DFT results

Formula & Symmetry & System & Method & Remark & Result \\
\hline
H-terminated Si(001)-(2×1) under −1.5% biaxial strain & - & reaction Ge (second layer) + Si (top layer) → Ge (top layer) + Si (second layer) (direct exchange between the top two layers; the two bonded atoms swap places directly, with no adatom or vacancy to help), 2.29 nm² cell & rev-vdW-DF2//r2SCAN+rVV10 & not checked against measurements; a spin crossing wasn't calculated; a structure isn't fully relaxed; its electronic state is in doubt & activation barrier 3.23 eV; reverse barrier 3.14 eV \\
gaseous CF2ClBr & - & name: bromochlorodifluoromethane & binary-encounter-Bethe (BEB) theory on Hartree-Fock orbitals with an ωB97M-V threshold & not checked against measurements & peak total electron-impact ionization cross section 9.53 Å²; electron energy at the peak of the ionization cross section 84 eV \\
SrSnO3 in its perovskite form & - & (001) film at +3% biaxial strain, space group Pnma, pseudocubic axes a ≤ b, single domain at 0 K and fixed strain & LDA & not checked against measurements & permittivity between fields of ±1 MV/cm (normal to the film) 15.8; polarization induced by 1 MV/cm (normal to the film) 1.31 μC/cm²; energy density stored at 1 MV/cm (normal to the film) 0.64 J/cm³ \\
hydroxylated wurtzite ZnO(0001) (5.6 bridging OH/nm²) & - & band of the bend of OH bonded to three Zn (the lower in wavenumber of 2 such; one mode per cell) at the reacting site before the step O-H* + SiMe3(NMe2) → O-SiMe3* + HNMe2, 1.1 nm² cell & GGA-PBEsol & not checked against measurements; the slab has an unscreened polarization field; less sure, as it couples to atoms that were held; rough, from few k-points & infrared intensity (per cell, summed over both in-plane directions) 280 km/mol \\
4H-silicon carbide & - & Vac_Si–As_Si pair, 4H polytype, charge -1, spin 1, on the quasi-cubic site of Si and the quasi-cubic site of Si, about C1 symmetry, nucleus: As with 4 C at 1.82 to 1.95 Å, part of the defect, 4.88 Å from the atom with the most spin & r2SCAN on HSE06 geometries & the isotropic part lacks core polarization; in a test radical the isotropic part was over 25% off the all-electron value & isotropic ⁷⁵As hyperfine coupling a -0.97 MHz; axial ⁷⁵As hyperfine coupling b (A∥ = a + 2b) 0.32 MHz \\
Ga2O3 (amorphous) & - & Ga atom (neighbours O at 1.84, 1.85, 1.85 and 1.90 Å; nearest metal Ga at 2.82 Å; 2.01 Å from the defect) at an O vacancy (charge +2; the missing O was bonded to 3 Ga; nearest metals Ga at 2.0 Å, Ga at 2.1 Å, Ga at 2.7 Å, Ga at 3.0 Å and Ga at 3.0 Å) & LAK on r2SCAN geometries & such values missed their lab check; a learned potential made the glass & quadrupole coupling C_Q of ⁷¹Ga 31.3 MHz; field-gradient asymmetry η 0.61 \\
cluster of 2 iridium atoms on an octahedrally coordinated (1T) PtSe2 monolayer & - & lowest heaped or upright form & r2SCAN+rVV10 & - & shortest Ir-Ir distance within the cluster 2.29 Å; shortest distance to a surface Se atom 2.36 Å; net Bader charge on the cluster 0.04 e; net Hirshfeld spin moment on the cluster 2.4 μB; adhesion energy against the free cluster frozen in this shape (positive if bound) 3.13 eV \\
a 5-atom Mo cluster on TiN(111), with a full layer of O in the places of the next N, and H on one O in three & - & lowest flat-lying form & r2SCAN+rVV10 & an idealized termination & shortest Mo-Mo distance within the cluster 2.12 Å; shortest distance to a surface O atom 2.06 Å; net Bader charge on the cluster 1.64 e; net Hirshfeld spin moment on the cluster 0.0 μB; adhesion energy against the free cluster frozen in this shape (positive if bound) 5.30 eV \\
vacancy of Se beside a vacancy of Se across the layer in free-standing monolayer GeSe (puckered) & - & - & r2SCAN+rVV10 & an unsure charge correction; such values missed their lab check & transition level above valence band (+2/+1) -0.69 eV; transition level below conduction band (+2/+1) 2.30 eV; transition level relative to the vacuum level (+2/+1) -5.68 eV \\
clean Cu(111) & - & full inhibitor layer of benzaldehyde (bound by benzaldehyde → C7H5O* + ½ H2), 1.48 nm² cell, 4.7 molecules per nm² & r2SCAN+rVV10 & the full layer is unfavourable at 200 °C and 100 Pa; this layer may not form & work function 3.07 eV \\
gas-phase reaction In(CF3)3 → In(CF3)2 + CF3 & - & - & ωB97M-V//PBE0-D3(BJ) & not checked against measurements & bond dissociation enthalpy at 298 K 246.6 kJ/mol; Gibbs energy of reaction at 298 K and 1 bar 197 kJ/mol; Gibbs energy of reaction at 500 K and 1 bar 160 kJ/mol; Gibbs energy of reaction at 700 K and 1 bar 125 kJ/mol \\
the gas-phase dissociation CrO2Cl2 → CrOCl2 + O & - & - & PBE0-D3(BJ)//ωB97X-D3(BJ) & not checked against measurements; the double hybrid and the other functionals disagree & bond dissociation energy at 0 K 3.54 eV \\
Ta-N bond-breaking reaction in wet etching of an oxidized tantalum nitride surface (modeled as the cluster TaO(OH)2-NHTaO(OH)2) by aqueous HCl & - & 3 further explicit waters, etchant at 1 mol/L, its parts already together & LC-ωPBE-D3(BJ)/SMD//B3LYP-D4 & this method missed its lab check; includes the metal's uptake of water; the metal may hold too few waters; forms with a further bridge, which can be much lower, were left out & Gibbs energy of the reactant complex relative to the separated reactants (25 °C) -128.9 kJ/mol; Gibbs energy of the product complex relative to the separated reactants (25 °C) -193.7 kJ/mol \\
w-AlN(0001) capacitor (Mo(110) electrodes, shorted, V = 0) & - & 8 cation planes thick, bcc Mo strained to fit the film, abrupt single-domain model & r2SCAN+rVV10 & this method missed its lab check; includes any change in the interface's bonding & change in the electron barrier on polarization switching (pointing away from the electrode minus toward it) -0.63 eV; change in the electron barrier on polarization switching (pointing away from the electrode minus toward it, scaled to a thick film) -0.62 eV; effective screening length -0.020 Å \\
Σ65 (810)[001] symmetric tilt grain boundary in fcc Rh & - & - & GGA-PBEsol & the same calculation in r2SCAN missed its lab check & grain boundary energy 1.657 J/m² \\
monoclinic IGZO (InGaZnO4) & P2/m & point defect F_i, Ga and Zn ordered in rows, charge -1 & r²SCAN & such values missed their lab check & initial-state O 1s binding-energy shift from the perfect crystal (mean over 3 atoms 4.9 Å from the defect's centre) -0.53 eV \\
gaseous VOBr2⁺ & - & singlet, cation of: dibromooxovanadium & ωB97X-D3(BJ) & - & V-O distance 1.515 Å; V-Br distance (center to ligand) 2.206 Å; Br-V-Br angle 111 degrees; Br-V-O angle 109 degrees \\
OH-terminated α-cristobalite SiO2(101) bearing 4.9 single Si–OH groups per square nanometer & - & I atom (in HHfI2S; bonded to Hf; one of 2 alike) of the adsorbed product of the step O-HfI3* + H2S → O-HfI2(SH)* + HI (earlier: HfI4 binds at O-H and loses I as HI), coverage 0.61 per nm² & HSE06 ΔSCF on r2SCAN+rVV10 geometries & not checked against measurements; the product may have lower forms & core-level I 3d5/2 binding-energy shift (relative to I bonded to Hf in gaseous HfI4) -1.11 eV \\
MoO2I2* + Al* -> MoO2I* + AlI* on Mo (110) & - & - & r2SCAN+rVV10//rev-vdW-DF2 & this method puts whole depositions too far uphill; a bond is so stretched that an adsorbate may be little more than its pieces & reaction energy (each species adsorbed separately) 0.23 eV \\
O/W(110) with 28.3 O atoms nm⁻² adsorbed on the originally clean surface & - & removal of one surface atom as WO(g), 0.85 nm² cell & RPBE//r2SCAN+rVV10 & not checked against measurements; a rebuilt layer, which a real surface needn't reach; an upper bound & removal energy (at the easiest site found, with any ligands taken from the surface) 8.52 eV \\
the gas-phase reaction Al(iPr-amd)I2 → Al(iPr-amd)I + I & - & iPr-amd: N,N'-diisopropylacetamidinate & optB88-vdW//PBE0-D3(BJ) & not checked against measurements & reaction enthalpy at 298 K 342.4 kJ/mol \\
Ge-O bond breaking by HCl(aq) in GeO2 modeled as a Ge(OH)3-OGe(OH)3 cluster & - & 3 further explicit waters, etchant at 1 mol/L, its parts already together, associative path & ωB97M-V/SMD//B3LYP-D4 & this method missed its lab check; in ωB97M-V/SMD it lies below a neighboring minimum, so is no barrier from that side & Gibbs energy of the first transition state relative to the separated reactants (Ge-Cl forms, 25 °C) 18.3 kJ/mol; Gibbs energy of the second transition state relative to the separated reactants (H transfer, 25 °C) 12.5 kJ/mol \\
CH3O-covered Ir(111) & - & 1.03 nm² cell & RPBE//rev-vdW-DF2 & a forced packing, past saturation & mean formation energy per adsorbate (11.6 per nm², against CH4(g), H2O(g) and H2(g)) 2.95 eV \\
w-Al0.67Sc0.33N(0001) capacitor (Al(111) electrodes, shorted, V = 0) & - & 8 cation planes thick, ordered alloy with zigzag chains of the rarer cation, fcc Al strained to fit the film, abrupt single-domain model, with 2/3 N added for each outermost cation at its top interface, polarized away from the top interface & RPBE on r2SCAN+rVV10 geometries & not checked against measurements; an electrode reconstructed & out-of-plane electric field in the film (negative if it opposes the polarization) 0.4 MV/cm \\
free-standing monolayer 1H-MoSe2 with one Se vacancy in the upper face & - & in a periodic sheet of 80 atoms & r2SCAN+rVV10 & - & highest filled level relative to the vacuum (upper face) -5.60 eV; lowest empty level relative to the vacuum (upper face) -4.42 eV \\
β-Si3N4(0001) with 6.0 NH2 and 6.0 NH per nm² & - & etch step (*N)2(*NH)Si(CF3) + H2O(g) → (*N)2Si(CF3)(OH) + *NH2 (H2O breaking the Si-N back bond (to *NH)), 1.50 nm² cell & rev-vdW-DF2//r2SCAN+rVV10 & r2SCAN+rVV10 missed its lab check on barriers & activation barrier (from the adsorbed state) 2.18 eV; transition-state energy (relative to the separated reactants) 1.76 eV; reverse barrier (from an intermediate) 0.62 eV \\
gaseous MoCl(CO)2⁺ & - & triplet, cation of: dicarbonylchloromolybdenum & ωB97M-V//ωB97X-D3(BJ) & the singlet is spin-contaminated, so the true gap is probably about twice this; a ground state's spin is unsure & electronic energy of the singlet relative to the triplet 0.27 eV \\
tetragonal tantalum trialuminide (TaAl3) & I4/mmm & (110) cleavage, D022 structure, cut between atomic planes 1.36 Å apart, with Al outermost on one side and Ta and Al on the other & r²SCAN & - & rigid separation energy (at a rigid opening of 0.15 Å) 0.133 J/m²; rigid separation energy (at a rigid opening of 0.3 Å) 0.457 J/m²; rigid separation energy (at a rigid opening of 0.45 Å) 0.887 J/m²; rigid separation energy (at a rigid opening of 0.6 Å) 1.364 J/m²; rigid separation energy (at a rigid opening of 0.8 Å) 2.006 J/m²; rigid separation energy (at a rigid opening of 1.05 Å) 2.714 J/m² \\
PdGa & P213 & r2SCAN structure & PBEsol + Boltzmann transport with a constant mean free path & not checked against measurements & transverse orbital magnetoresistance Δρ/ρ (averaged over three axes, with field times mean free path at 100 T nm) 1.7 %; transverse orbital magnetoresistance Δρ/ρ (averaged over three axes, with field times mean free path at 1000 T nm) 64 %; longitudinal orbital magnetoresistance Δρ/ρ (averaged over three axes, with field times mean free path at 100 T nm) 0.65 %; longitudinal orbital magnetoresistance Δρ/ρ (averaged over three axes, with field times mean free path at 1000 T nm) 15 % \\
BH3/Ru(10-11) adsorption system & - & - & detailed balance with unit sticking on r2SCAN+rVV10//rev-vdW-DF2 & the same calculation in rev-vdW-DF2 missed its lab check on binding energies & log10 of the desorption rate constant in s⁻¹ (200 °C) -18.4; log10 of the desorption rate constant in s⁻¹ (300 °C) -12.3; log10 of the desorption rate constant in s⁻¹ (400 °C) -8.0 \\
aqueous cleavage of the B-N bond of B(OH)2-NHB(NH2)2 (a cluster model of boron nitride) by acid hydrolysis with H3O⁺ & - & 3 further explicit waters, etchant at 1 mol/L, associative path & PBE0-D3(BJ)/SMD//B3LYP-D4 & this method missed its lab check; the change with temperature is unreliable & log10 of the Eyring rate per bond in s⁻¹ (80 °C, 1 mol/L of etchant) 5.3; log10 of the Eyring rate per bond in s⁻¹ (160 °C, 1 mol/L of etchant) 5.2 \\
(10-10) 180° domain wall in wurtzite MgS & - & the zigzag inversion boundary IDB* & HSE06 on r2SCAN+rVV10 geometries & not checked against measurements & wall energy 76 mJ/m²; barrier for the whole wall to move one step 185.5 mJ/m² \\